Simulation summary

Within r²SCAN+rVV10, the B1 PbS(1 0 0) surface (atoms: as cut) is found to have a semilocal ionisation energy of 4.33 eV and a semilocal electron affinity of 3.74 eV. When PbS (Fm-3m) is measured, the ionisation energy is 5 eV (photoemission threshold) and the electron affinity is 4.6 eV (300 K).
Within r²SCAN, a neutral O vacancy in LiAg3O2 (Ibam) is found to have a change of the net moment by a vacancy of 0.00 μB.
Within r²SCAN, YTh4 (Immm) is found to have a shear modulus of 34 GPa and a Young's modulus of 83 GPa.
the LuPdGa(2 1 0) surface (Pnma, no. 62) was studied in the study of a molecule's splitting in DFT (r²SCAN, on a path from the gas that only a learned potential relaxed) (remark: on (210)), where its barrier to splitting gaseous H2S in r2SCAN equals 0.00 eV.